DFT results

Q: What does r2SCAN give for the complex formed by H at an interstitial site and H at an interstitial site (H_i–H_i) in β-Si3N4 (μ_tot(q = -1) = 1 μB, μ_tot(q = -2) = 0 μB, q = -2 in a metastable atomic configuration) (remark: one charge is never the lowest (negative U); the pair isn't bound at some charges; from an extrapolated curve; such barriers missed their lab check, and real ones can be far lower)?
A: The Marcus barrier for electron capture in charge state -1 is 0.35 eV, the classical hole-capture energy barrier from the crossing of the configuration-coordinate curves, initial charge -2 is 1.45 eV and the Marcus activation energy for hole capture by the defect in charge state -2 is 1.36 eV.

Task: estimate the DD-r²SCAN result for substitutional Os on the Zn site (OsZn) in wurtzite ZnO (spin magnetic moments of 1 and 0 μB in charge states +3 and +2, respectively) (remark: such barriers missed their lab check, and real ones can be far lower).
Answer: Marcus barrier for electron capture in charge state +3 0.33 eV and Marcus activation energy for hole capture by the defect in charge state +2 0.07 eV

Task: estimate the r2SCAN result for the complex formed by Sb at a substitutional site and a native Si interstitial (Sb_Si–Si_i) in Si-I (μ_tot(q = +3) = 0 μB, μ_tot(q = +2) = 1 μB, q = +2 in a metastable atomic configuration) (remark: the pair isn't bound at some charges; the carrier changes its orbital on the way; such barriers missed their lab check, and real ones can be far lower).
Answer: Marcus barrier for electron capture in charge state +3 0.22 eV, classical hole-capture energy barrier from the crossing of the configuration-coordinate curves, initial charge +2 0.06 eV and Marcus activation energy for hole capture by the defect in charge state +2 0.05 eV

Task: estimate the DD-r²SCAN result for substitutional Pd on the Al site (PdAl) in wurtzite AlN [P63mc] (spin magnetic moments of 2 and 1 μB in charge states -1 and -2, respectively) (remark: such barriers missed their lab check, and real ones can be far lower).
Answer: Marcus barrier for electron capture in charge state -1 1.37 eV

Q: What does r2SCAN give for N on O's site next to Ta on Hf's site in monoclinic HfO2 [P21/c] (on the O site with 3 Hf neighbours at a mean 2.08 Å, net spin 1 μB at charge +3 and 0 μB at charge +2, in a metastable form at charge +3) (remark: one charge is never the lowest (negative U); the pair isn't bound at some charges; from an extrapolated curve; such barriers missed their lab check, and real ones can be far lower)?
A: The Marcus barrier for electron capture in charge state +3 is 1.72 eV.

Task: estimate the HISS result for substitutional Sb on the Ga site (SbGa) in 3C-GaP (spin magnetic moments of 0 and 1 μB in charge states 0 and -1, respectively) (remark: from an extrapolated curve; such barriers missed their lab check, and real ones can be far lower).
Answer: Marcus barrier for electron capture in charge state 0 0.03 eV

Task: estimate the r2SCAN result for H at an interstitial site (H_i) in Cu2O [Pn-3m] (μ_tot(q = 0) = 1 μB, μ_tot(q = -1) = 0 μB, q = 0 in a metastable atomic configuration) (remark: one vibration describes it poorly; other motions may carry the capture; the carrier changes its orbital on the way; such barriers missed their lab check, and real ones can be far lower).
Answer: Marcus activation energy for hole capture by the defect in charge state -1 0.12 eV

Q: What does HSE06 give for N on O's site in HfZrO4 [Pc] (on the O site with 1 Hf + 2 Zr neighbours at a mean 2.11 Å, net spin 0 μB at charge +3 and 1 μB at charge +2, in a metastable form at charge +2) (remark: it has rearranged away from the named sites; a lower electronic state was found; the carrier changes its orbital on the way; one vibration describes it poorly; such barriers missed their lab check, and real ones can be far lower)?
A: The Marcus barrier for electron capture in charge state +3 is 0.07 eV.

Task: estimate the HISS result for In on Ga's site next to interstitial N in wurtzite GaN [P63mc] (net spin 1 μB at charge +2 and 2 μB at charge +1) (remark: the pair isn't bound at some charges; such barriers missed their lab check, and real ones can be far lower).
Answer: Marcus barrier for electron capture in charge state +2 1.23 eV, classical hole-capture energy barrier from the crossing of the configuration-coordinate curves, initial charge +1 0.04 eV and Marcus activation energy for hole capture by the defect in charge state +1 0.05 eV

Task: estimate the HSE06 result for substitutional S on the O site (SO) in β-Ga2O3 (O site in a shell of 3 Ga, mean radius 1.91 Å, charge states +2 and +1 with net moments of 0 μB and 1 μB respectively) (remark: a lower electronic state was found; one charge is never the lowest (negative U); one vibration describes it poorly; the host also self-traps holes; from an extrapolated curve; such barriers missed their lab check, and real ones can be far lower).
Answer: Marcus activation energy for hole capture by the defect in charge state +1 0.03 eV

Task: estimate the HISS result for N on As's site next to a vacancy of As in zinc-blende GaAs [F-43m] (net spin 0 μB at charge +3 and 1 μB at charge +2) (remark: one charge is never the lowest (negative U); other motions may carry the capture; such barriers missed their lab check, and real ones can be far lower).
Answer: Marcus barrier for electron capture in charge state +3 0.49 eV

Task: estimate the r2SCAN result for an Al vacancy (VAl) in B3 AlAs (spin magnetic moments of 3 and 2 μB in charge states 0 and -1, respectively) (remark: the spin is unsure; such barriers missed their lab check, and real ones can be far lower).
Answer: Marcus barrier for electron capture in charge state 0 1.40 eV and Marcus activation energy for hole capture by the defect in charge state -1 0.16 eV